Simulation summary

Task: estimate the PBEsol result for orthorhombic Li<sub>2</sub>SiSe<sub>3</sub> in Cmc2<sub>1</sub>.
Answer: Debye temperature derived from elastic moduli 221.4 K